CHGNet 0.3.0 (machine-learned potential) predicts that TiRuO₄ (#65) (+1.2% shear deformation between [001] and [010]) has an energy relative to the unstrained cell of -0.076 meV/atom and a shear stress of 0.222 GPa. r²SCAN predicts that AuAgHg₂ (#25) (ε_biax = -1.5% in the (001) plane) (remark: doubtful: it includes the strain energy of another functional's geometry) has an energy relative to the unstrained cell of 5.924 meV/atom. PET-OMat-S (machine-learned potential) predicts that ferroelectric lithium tantalate (#161) (+1.6% axial strain in the [0001] direction) has an energy relative to the unstrained cell of 1.929 meV/atom and a uniaxial stress, positive in tension of 3.513 GPa. PET-OMAD-S+D3(BJ) (machine-learned potential) gives Mg₆SnS₄Te₃ (#71) (ε_biax = +1% in the (001) plane) an energy relative to the unstrained cell of 1.549 meV/atom and a mean in-plane stress, positive in tension of 1.201 GPa. Stillinger-Weber (force field) predicts that ordered Cd₀.₂Hg₀.₂Zn₀.₆S (#160) (ε_biax = +0.8% in the (0001) plane) has an energy relative to the unstrained cell of 1.280 meV/atom and a mean in-plane stress, positive in tension of 1.163 GPa. PBEsol predicts that PbSiF₆ (lead fluorosilicate) (#148) (ε_biax = -0.5% in the (101̄0) plane) has an energy relative to the unstrained cell of 0.152 meV/atom and a mean in-plane stress, positive in tension of -0.317 GPa. PBEsol predicts that ScInO₃ (#148) (ε_biax = -1% in the (0001) plane) has an energy relative to the unstrained cell of 2.962 meV/atom and a mean in-plane stress, positive in tension of -3.419 GPa. PET-MAD-S 1.6 (machine-learned potential) predicts that rock-salt zirconium nitride (#225) (+2% biaxial strain parallel to (001), zero out-of-plane strain) has an energy relative to the unstrained cell of 15.79 meV/atom and a mean in-plane stress, positive in tension of 9.943 GPa.